{"compound": "Ca2MgIn6", "system": "(10-10) film, about 11 Å thick (on the ordered crystal's own axes), with Al for the outermost In", "method": "r2SCAN meta-GGA", "work function Φ [eV]": 3.46}
{"compound": "NbPt3", "space_group": "Pmmn", "system": "(100) surface, 4.6 Å film", "method": "MS-B86bl", "work function Φ [eV]": 5.20}